First-principles data

trigonal InGa<sub>3</sub>Se<sub>3</sub>S (space group P3m1), (0001)-plane biaxial strain: -0.8% | LDA | strain energy 1.110 meV/atom | mean biaxial stress (tension positive) -0.926 GPa
orthorhombic Ag<sub>6</sub>GaBi (space group Pmm2), (001)-plane biaxial strain: -0.75% | PBE (remark: doubtful) | strain energy 0.616 meV/atom
rhombohedral ordered Hf<sub>0.4</sub>Ti<sub>0.6</sub>N (space group R-3m), ε = +1% along [11-20], all other strain components zero | MACE-MPA-0 (machine-learned potential) | strain energy 1.431 meV/atom | uniaxial stress (tension positive) 4.338 GPa
rhombohedral Bi<sub>3</sub>SbTe<sub>6</sub> (space group R3m), -2.4% (0001) biaxial strain, out-of-plane dimension fixed | PBE+D3(BJ) | strain energy 12.08 meV/atom | mean biaxial stress (tension positive) -2.566 GPa
trigonal ordered HgS<sub>0.5</sub>Se<sub>0.5</sub> (space group P3m1), under uniaxial strain of +1% in the [0001] direction | Stillinger-Weber (force field) | strain energy 0.566 meV/atom | uniaxial stress (tension positive) 0.678 GPa
Sb2SeTe2, sheet, +1% biaxial strain in its plane | PBEsol | strain energy 1.561 meV/atom | mean in-plane stress (σ<sub>xx</sub> + σ<sub>yy</sub>)/2 (negative in compression) 0.827 N/m
trigonal ordered ZnSe<sub>0.5</sub>Te<sub>0.5</sub> (space group P3m1), shear strain of +3% between the [1-100] and [0001] directions | MACE-MPA-0 (machine-learned potential) | strain energy 1.349 meV/atom | τ<sub>shear</sub> 0.535 GPa
orthorhombic ordered Sn<sub>0.5</sub>Ge<sub>0.5</sub>O<sub>2</sub> (space group Cmmm), under uniaxial strain of -1.2% in the [010] direction | PBE+D3 | strain energy 1.817 meV/atom | uniaxial stress (tension positive) -4.415 GPa
monoclinic RbKRe<sub>4</sub>As<sub>4</sub> (space group C2/m), +1.5% (010) biaxial strain, out-of-plane dimension fixed | SevenNet-0 (machine-learned potential) (remark: doubtful: it relaxed to a cell whose proportions differ from the given one's by over 8%) | strain energy 2.511 meV/atom | mean biaxial stress (tension positive) 1.128 GPa
laffittite (AgHgAsS<sub>3</sub>), (010)-plane biaxial strain: +1.6% | r2SCAN | strain energy 1.965 meV/atom | mean biaxial stress (tension positive) 0.902 GPa
gamma-InSe (space group R3m), +3% uniaxial strain along [0001], other dimensions held | optB88-vdW | strain energy 2.434 meV/atom | uniaxial stress (tension positive) 0.772 GPa
anatase-type zirconium oxide, (110)-plane biaxial strain: -1% | PET-MAD-S 1.6+D3(BJ) (machine-learned potential) | strain energy 1.365 meV/atom | mean biaxial stress (tension positive) -1.550 GPa
Ga3AlN4 (space group Cm), +3% biaxial strain in the (100) plane | PET-MAD-S 1.6 (machine-learned potential) | strain energy 26.22 meV/atom | mean biaxial stress (tension positive) 11.94 GPa
rock-salt NaCl (space group Fm-3m), under uniaxial strain of -3% in the [111] direction | PBEsol | strain energy 2.231 meV/atom | uniaxial stress (tension positive) -0.894 GPa
D022 niobium trialuminide, (001)-plane biaxial strain: +1.5% | MACE-MPA-0 (machine-learned potential) | strain energy 8.062 meV/atom | mean biaxial stress (tension positive) 5.392 GPa
cubic BaTaO<sub>3</sub> (space group Pm-3m), (001)-plane biaxial strain: -3% | PET-OMat-S (machine-learned potential) | strain energy 32.68 meV/atom | mean biaxial stress (tension positive) -13.34 GPa
hexagonal SiO<sub>2</sub> (silicon dioxide) (space group P6<sub>4</sub>22), (0001)-plane biaxial strain: +1.5% | non-SCC DFTB (tight binding) | strain energy 2.514 meV/atom | mean biaxial stress (tension positive) 2.069 GPa
FePtNi6 (space group P4/mmm), +3% biaxial strain in the (001) plane | PET-OMat-S (machine-learned potential) | strain energy 13.73 meV/atom | mean biaxial stress (tension positive) 5.874 GPa
orthorhombic ordered FeSe<sub>0.75</sub>Te<sub>0.25</sub> (space group Pmm2), (001)-plane biaxial strain: +1% | SevenNet-l3i5 (machine-learned potential) | strain energy -0.033 meV/atom | mean biaxial stress (tension positive) 2.089 GPa
post-perovskite calcium iridate, (001)-plane biaxial strain: +0.5% | PET-OMat-S (machine-learned potential) | strain energy 0.640 meV/atom | mean biaxial stress (tension positive) 1.721 GPa
Pb2STe (space group Pmm2), -3% biaxial strain in the (100) plane | MACE-MPA-0 (machine-learned potential) | strain energy 11.12 meV/atom | mean biaxial stress (tension positive) -1.884 GPa
orthorhombic KLaPt<sub>2</sub>Sb<sub>2</sub> (space group Pmm2), (001)-plane biaxial strain: -1.5% | PET-OMat-S (machine-learned potential) | strain energy 1.873 meV/atom | mean biaxial stress (tension positive) -0.774 GPa
monoclinic MgCdZn<sub>2</sub>Se<sub>4</sub> (space group Pm), (001)-plane biaxial strain: +1.6% | PET-MAD-S 1.6+D3(BJ) (machine-learned potential) | strain energy 3.521 meV/atom | mean biaxial stress (tension positive) 1.441 GPa
Ge3N4 (space group P31c), -1% uniaxial strain along [0001] | PET-OMat-S+D3(BJ) (machine-learned potential) | strain energy 1.072 meV/atom | uniaxial stress (tension positive) -2.709 GPa
rhombohedral HfZrMo<sub>4</sub>N<sub>6</sub> (space group R3), (0001)-plane biaxial strain: -1.6% | PET-OMat-S (machine-learned potential) | strain energy 8.075 meV/atom | mean biaxial stress (tension positive) -7.870 GPa
orthorhombic ordered Sc<sub>0.8</sub>In<sub>0.2</sub>N (space group Immm), (001)-plane biaxial strain: -1.5% | r2SCAN | strain energy 8.235 meV/atom | mean biaxial stress (tension positive) -7.298 GPa
monoclinic LiGaCl<sub>4</sub> (lithium tetrachlorogallate) (space group C2/m), ε = +3% along [010], all other strain components zero | PBE+D3(BJ) | strain energy 3.479 meV/atom | uniaxial stress (tension positive) 1.832 GPa
Zn7S2Se5 (space group R3m), +2.25% uniaxial strain along [0001], other dimensions held | PBE | strain energy 3.562 meV/atom | uniaxial stress (tension positive) 2.443 GPa
orthorhombic ruthenium ditelluride, under uniaxial strain of +2.4% in the [100] direction | PBE (remark: doubtful) | strain energy 5.142 meV/atom
trigonal CoCuSbP (space group P3m1), (11-20)-plane biaxial strain: -1% | SevenNet-0 (machine-learned potential) | strain energy 1.359 meV/atom | mean biaxial stress (tension positive) -1.405 GPa
rhombohedral Bi<sub>2</sub>RuFeO<sub>6</sub> (space group R3), +3% (0001) biaxial strain, out-of-plane dimension fixed | PBE (remark: doubtful) | strain energy 23.61 meV/atom | mean biaxial stress (tension positive) 9.054 GPa
monoclinic ordered Ge<sub>0.375</sub>Si<sub>0.625</sub> (space group Cm), ε = +3% along [100], all other strain components zero | Tersoff (force field) | strain energy 10.29 meV/atom | uniaxial stress (tension positive) 5.097 GPa